DFT results

In2B5P3As4 [No. 160]; GFN1-xTB (tight binding) (remark: doubtful: this method may have relaxed the cell to another structure than the given one); mean atomic volume: 16 Å3/atom
Zr3SSe5 [No. 156], +2% (0001) biaxial strain; PET-OMat-S+D3(BJ) (machine-learned potential) (remark: without LO-TO splitting); highest-frequency Γ mode without LO–TO splitting: 299 cm-1
CdZnSi2Sb3P [P1]; DFT-PBEsol; mean atomic volume: 26 Å3/atom
HfGeS2 [R-3m]; DFT (LDA); mean atomic volume: 21 Å3/atom
BaSrMgP2 [No. 8]; PET-MAD-S 1.6+D3(BJ) (machine-learned potential); mean atomic volume: 28 Å3/atom
VCl2 [C2/m], +1.5% shear strain between [010] and [001]; rVV10; net magnetic moment μ: 0.0 Bohr magnetons per atom
Al3PAs2 [P3m1]; PET-OMAD-S (machine-learned potential); mean atomic volume: 22 Å3/atom
Hf4CN3 [No. 123]; LAK; mean atomic volume: 12 Å3/atom